Ba2As2O7 (Pnma) by DFT-HSE06 → smallest HSE06 direct gap between the first and second conduction bands near the band edge (up to 5 eV) 0.67 eV
strontium zincate (Pnma) by DFT-HSE06 → smallest HSE06 direct gap between the first and second conduction bands near the band edge (up to 5 eV) 1.37 eV
BaMg3Ga2Ge2O10Cl2 (P-1), carriers: electrons by DFT-HSE06 → smallest HSE06 direct gap between the first and second conduction bands near the band edge (up to 5 eV) 1.39 eV